DFT results

| Formula | Symmetry | Theory | Formation enthalpy [eV atom⁻¹] |
|---|---|---|---|
| tetragonal As4Cd2GeSi | I-4, #82 | r2SCAN meta-GGA | -0.18 |